## BaCa2Mg (P4/mmm), (110) surface, 11.1 Å film
MS-PBEl results
remark: doubtful: it includes the strain energy of another functional's geometry
γ_surf: 0.39 J/m^2

## BaPd2Au (R-3m), (10-10) surface, 6.7 Å film
MS-B86bl results
remark: doubtful: it includes the strain energy of another functional's geometry
γ_surf: 0.98 J/m^2

## SrGe2 (11-20) (R-3m, no. 166), 4.1 Å slab
PBEsol+D3(BJ) results
remark: doubtful: it includes the strain energy of another functional's geometry
γ_surf: 0.96 J/m^2

## PdAu3In2 (100) (C2/m, no. 12), 12.0 Å slab
HSE12s results
remark: doubtful: it includes the strain energy of another functional's geometry
γ_surf: 0.99 J/m^2